Simulation summary

With ωB97X-D3(BJ), we obtain for the gas-phase protolysis Ti(CH3CH(CH3)O)4 + CH3OH → Ti(CH3CH(CH3)O)3(CH3O) + CH3CH(CH3)OH a H-O distance (new bond, second product) of 0.96 Å and a MBO(H–O) for the new bond in the second product of 0.98.

Calculations on the transition state of the gas-phase protolysis Ir(acac)(CO)2 + (CH3)2NNH2 → Ir(CH3N(CH3)NH)(CO)2 + Hacac (singlet path; Hacac: acetylacetone (enol), acac: acetylacetonate) with ωB97X-D3(BJ) yield an interatomic distance R(H-O) of the incipient bond of 0.99 Å and a Mayer bond order between the bond-forming H and O atoms of 0.88.

Calculations on the entrance-channel complex of the gas-phase protolysis reaction Pt(acac)2 + (CH3)2NNH2 = Pt(CH3N(CH3)NH)(acac) + Hacac (singlet; Hacac: acetylacetone (enol), acac: acetylacetonate) with ωB97X-D3(BJ) yield a d(H–O) for the bond formed by the reaction of 2.18 Å and a Mayer bond index of the H-O bond that the reaction creates of 0.00.

With ωB97X-D3(BJ), we obtain for the reactant complex of the gas-phase protolysis Hf(CH3O)(NH2)3 + NH3 → Hf(NH2)4 + CH3OH (singlet) a d(H–O) for the bond formed by the reaction of 3.05 Å and a Mayer bond index of the H-O bond that the reaction creates of 0.00.

Calculations on the transition state of the gas-phase silylation Ni(acac)2 + SiH2Cl2 → Ni(SiHCl2)(acac) + Hacac (triplet path; Hacac: acetylacetone (enol), acac: acetylacetonate) with ωB97X-D3(BJ) yield an interatomic distance R(H-O) of the incipient bond of 1.21 Å and a Mayer bond order between the bond-forming H and O atoms of 0.40.

With ωB97X-D3(BJ), we obtain for the transition state of the gas-phase reaction MoCp2 + B(OH)(OSiH3)2 → MoH(OB(OSiH3)2)Cp2 (singlet path; second reactant: a molecular model of boron's hydroxyl; surface modeled: silica) a length of the H-O bond being cleaved of 1.25 Å, a breaking-bond H-O MBO of 0.36, an interatomic distance R(Mo-H) of the incipient bond of 1.79 Å, a Mayer bond order between the bond-forming Mo and H atoms of 0.47, an interatomic distance R(Mo-O) of the incipient bond of 2.23 Å and a Mayer bond order between the bond-forming Mo and O atoms of 0.22.

Calculations on the reactant complex of the gas-phase protolysis Ir(acac)(CO)2 + CH3CH(CH3)OH → Ir(CH3CH(CH3)O)(CO)2 + Hacac (singlet; Hacac: acetylacetone (enol), acac: acetylacetonate) with ωB97X-D3(BJ) yield a d(H–O) for the bond formed by the reaction of 2.11 Å and a Mayer bond index of the H-O bond that the reaction creates of 0.00.

Calculations on the entrance-channel complex of the gas-phase protolysis reaction Co(acac)2 + (CH3)3CNH2 = Co((CH3)3CNH)(acac) + Hacac (quartet; Hacac: acetylacetone (enol), acac: acetylacetonate) with ωB97X-D3(BJ) yield a d(H–O) for the bond formed by the reaction of 2.41 Å and a Mayer bond index of the H-O bond that the reaction creates of 0.00.